Simulation summary

Q: What does rVV10 give for the V-Cr-Al compound V₂Cr₂Al₅ [Immm] (+1% biaxial strain in the (001) plane)?
A: The D(E) averaged from about 0.2 eV below to about 0.2 eV above EF is 0.828 states/eV per atom, the degree of spin polarisation around EF is -0.08 %, the largest on-site spin moment is 1.265 μ_B, the strain energy per atom is 2.521 meV per atom and the ⟨σ∥⟩ (tension positive) is 2.700 GPa.

Task: estimate the HSE result for the Eu-Ca compound EuCa₆ [R3̄] (+2.4% biaxial strain in the (0001) plane, other dimensions held) (remark: doubtful: the average over energy may be far from the value at the Fermi level itself, and can even change the other way).
Answer: D(E) averaged from about 0.2 eV below to about 0.2 eV above EF 1.002 states/eV per atom

Task: estimate the r²SCAN-L result for Hf6RhPb2 [P-62m].
Answer: D(E) averaged from about 0.2 eV below to about 0.2 eV above EF 0.761 states/eV per atom

Q: What does GGA-PBEsol give for VFeIrNi [Pmmm] (-0.5% biaxial strain in the (001) plane) (remark: doubtful)?
A: The D(E) averaged from about 0.2 eV below to about 0.2 eV above EF is 0.616 states/eV per atom, the average Fermi velocity is 3.257 10⁵ m/s, the degree of spin polarisation around EF is -38.31 %, the largest on-site spin moment is 2.025 μ_B, the strain energy per atom is 0.804 meV per atom and the ⟨σ∥⟩ (tension positive) is -1.932 GPa.

Task: estimate the LDA result for NbHf₂SiC₄ [P3m1].
Answer: D(E) averaged from about 0.2 eV below to about 0.2 eV above EF 0.412 states/eV per atom

Task: estimate the GGA-PBEsol result for In3Au2Co2Sb3 [P3m1].
Answer: D(E) averaged from about 0.2 eV below to about 0.2 eV above EF 0.565 states/eV per atom, Voigt–Reuss–Hill shear modulus 26.23 GPa, Young's modulus (Voigt–Reuss–Hill average) 72.03 GPa, elastic stiffness constant C11 128.9 GPa, elastic stiffness constant C12 88.01 GPa and elastic stiffness constant C13 73.14 GPa

Task: estimate the r²SCAN result for the Ru-Co-Sn compound Ru₂CoSn [F4̄3m] (on the lattice of Fe2CoSn).
Answer: D(E) averaged from about 0.2 eV below to about 0.2 eV above EF 0.570 states/eV per atom, average Fermi velocity 4.085 10⁵ m/s, degree of spin polarisation around EF -6.47 % and largest on-site spin moment 1.738 μ_B

Q: What does r²SCAN give for the copper bismuth selenide Cu₃BiSe₄ [C2/m]?
A: The D(E) averaged from about 0.2 eV below to about 0.2 eV above EF is 0.402 states/eV per atom.